Computed values

According to HSE06 hybrid DFT, PdPbF$_{6}$ (R$\bar{3}$m, No. 166) has a calculated band gap of 3.54 eV.
According to r2SCAN+D3, AlLuO$_{3}$ (R$\bar{3}$c, No. 167) has a calculated band gap of 6.11 eV.
At the r2SCAN meta-GGA level, Al$_{4}$PtNi$_{3}$ (P4/mmm, No. 123) shows a calculated band gap of 0.00 eV.
According to HSE06 hybrid DFT, AuAgS (Cmcm, No. 63) has a calculated band gap of 1.01 eV.
At the DD-r2SCANH level, V$_{2}$AlBO$_{8}$ (C2, No. 5) shows a calculated band gap of 6.36 eV.
According to r2SCAN+rVV10, La(OH)$_{3}$·5H$_{2}$O (Cm, No. 8) has a calculated band gap of 4.77 eV.
At the HSE06 hybrid DFT level, FeMn$_{2}$Te$_{3}$ (Pmmn, No. 59) shows a calculated band gap of 2.14 eV.
At the r2SCANh level, NbRb$_{2}$SCl$_{5}$ (P4mm, No. 99) shows a calculated band gap of 1.97 eV.
At the DFT (PBE) level, WGdB$_{4}$ (Cmmm, No. 65) shows a calculated band gap of 0.00 eV.
According to DFT (PBE), CoLi$_{2}$SiO$_{4}$ (Pmn2$_{1}$, No. 31) has a calculated band gap of 1.05 eV.
According to HSE06+D3, CoO(OH) (Cmc21) has a calculated band gap of 3.37 eV.
According to HSE06 hybrid DFT, NbTaO$_{4}$I$_{2}$ (P2$_{1}$/m, No. 11) has a calculated band gap of 1.49 eV.
At the r2SCAN meta-GGA level, Pd$_{5}$La (P6/mmm, No. 191) shows a calculated band gap of 0.00 eV.
At the HSE06 hybrid DFT level, SnRbBr$_{3}$ (Pna2$_{1}$, No. 33) shows a calculated band gap of 1.70 eV.
At the HSE06 hybrid DFT level, SiO$_{5}$S (I2$_{1}$2$_{1}$2$_{1}$, No. 24) shows a calculated band gap of 7.29 eV.
At the r2SCAN meta-GGA level, V$_{2}$RuO$_{6}$ (P2$_{1}$/c, No. 14) shows a calculated band gap of 0.00 eV.
At the r2SCAN+rVV10 level, BeCuK₂Cl₆ (P2₁/m) shows a calculated band gap of 1.27 eV.
According to an optimally tuned hybrid with spin-orbit coupling, TlB$_{2}$F$_{7}$ (P3$_{1}$, No. 144) has a calculated band gap of 10.01 eV.
At the DD-r2SCANH level, diaspore (AlO(OH)) (Pnma) shows a calculated band gap of 9.87 eV.
At the GW (G0W0@r2SCAN) level, SiO$_{2}$ (I4/m, No. 87) (start: r²SCAN) shows a calculated band gap of 9.75 eV. When SiO2 (α-quartz, P3121) is measured, the band gap is 8.9 eV.
According to r2SCAN meta-GGA, MoZr$_{4}$C$_{5}$ (I4/m, No. 87) has a calculated band gap of 0.00 eV.
At the r2SCAN meta-GGA level, Sn$_{6}$Mn$_{6}$Lu (P6/mmm, No. 191) shows a calculated band gap of 0.00 eV.
At the r2SCAN+rVV10 level, MnTaO4 (P-1) shows a calculated band gap of 1.10 eV.
According to HSEsol, LuOBr (P2$_{1}$3, No. 198) has a calculated band gap of 6.15 eV.
According to r2SCAN meta-GGA, Al$_{2}$NaF$_{7}$ (Imma, No. 74) has a calculated band gap of 8.09 eV.
At the HSE06 hybrid DFT level, CeLa$_{2}$O$_{5}$ (Pbam, No. 55) shows a calculated band gap of 3.71 eV.
According to HSE06 hybrid DFT, Ba$_{3}$Li$_{5}$N (P6$_{3}$/mcm, No. 193) has a calculated band gap of 0.00 eV.
At the HSE06 hybrid DFT level, In$_{4}$BaTe$_{3}$ (I4/mcm, No. 140) shows a calculated band gap of 0.00 eV.
At the HSE06 hybrid DFT level, CdLuSbTe (P3m1, No. 156) shows a calculated band gap of 1.10 eV.
At the r2SCAN+rVV10 level, PbBaNa$_{2}$ (Fm$\bar{3}$m, No. 225) shows a calculated band gap of 0.00 eV.
According to HSE06 hybrid DFT, NiK$_{2}$As$_{2}$ (Cmcm, No. 63) has a calculated band gap of 1.40 eV.
At the DD-r2SCANH with spin-orbit coupling level, Sr$_{3}$TeS$_{2}$ (P$\bar{3}$m1, No. 164) shows a calculated band gap of 2.81 eV.